DFT-HSE06 predicts that NbPtCu(11-20) surface (P-6m2) (d_slab = 4.3 Å) (remark: doubtful: it includes the strain energy of another functional's geometry) has a surface energy of 2.1 J/m².

PET-OMAD-S (machine-learned potential) gives Sb4In2Se7SCl2 (P1) a transverse speed of sound in a polycrystal of 1.944 km/s and an elastic Debye temperature of 222.7 K.

DFT-r2SCAN gives a V_Ga× center (site 3 of 4) in InGa4NAs4 (Cm) (calculated in a cell of 30 atoms) a mean outward shift of the defect site's first shell of neighbours of -0.229 Å and a largest shift of a host atom of 0.248 Å.

HISS gives a (100) film of NbMo2Al8 (about 14 Å thick (on the ordered crystal's own axes), with Co for the outermost Al) a density of states within about 0.2 eV of the Fermi level of 0.229 states/eV per atom, a spin polarisation near the Fermi level of 36.26 % and a largest spin moment on one atom of 1.771 μB.

DFT-r2SCAN gives AlGaS3 (Cc) a transverse speed of sound in a polycrystal of 2.867 km/s and an elastic Debye temperature of 327.4 K.

DFT-PBEsol gives a Hg_Al center in CoAlF6 (R-3) (1-in-4 replacement) a density of states within about 0.4 eV of the Fermi level of 0.447 states/eV per atom, a spin polarisation near the Fermi level of -73.51 % and a largest spin moment on one atom of 3.147 μB.

DFT (LDA) gives the (110) surface of TlCuZrSe3 (Cmcm) (11.0 Å film) an ionization potential of 5.2 eV.

DFT-HSE06 gives the (100) surface of RbKS (Pnma) (12.2 Å film) an ionization potential of 3.1 eV.

DFT-PBEsol gives Ag substituting for K in Fr2KFeF6 (Fm-3m) (1 in 4) a net spin moment of the cell of 20 μB and a largest spin moment on one atom of 4.142 μB.

r²SCAN+rVV10 gives a V_Se× center (site 1 of 5) in TaPt2SSe5 (Cm) (36-atom supercell, referenced to the pure elements) (remark: doubtful: a reported test of magnetic order or of stability may not show what is said of it) a defect formation energy of 0.4 eV.

DFT-r2SCAN gives ordered HfCuSn0.5Si0.5As0.75P0.25 (Fmm2) a mean distance from P to its 8 nearest neighbours of 2.607 Å.

BEEF-vdW predicts that Zr2Nb2Pd(101) surface (I4/mmm) (d_slab = 13.1 Å) has a work function of 3.4 eV.